HSE06 gives H interstitial near the interface of SiO2 and Si0.5Ge0.5(001) strained to Si (0.6 Å from interface 1 in a-SiO2, bonded to 1 Si for q = +1 and to 1 Si for q = -1) (remark: one site in one model; includes a wider rearrangement of the stack; its rebonding leaves an atom further out short of a bond; this method missed its lab check) a (+1/0) charge transition level above the VBM of Si0.5Ge0.5 of 0.45 eV, a depth of the (+1/0) level below the Si0.5Ge0.5 conduction band minimum of 0.29 eV, a trap energy ET − EV for the +1/0 transition, with respect to the a-SiO2 valence band of 4.48 eV, an EC − Et (+1/0, a-SiO2) of 2.99 eV, a (0/-1) charge transition level above the VBM of Si0.5Ge0.5 of 0.69 eV and a depth of the (0/-1) level below the Si0.5Ge0.5 conduction band minimum of 0.04 eV.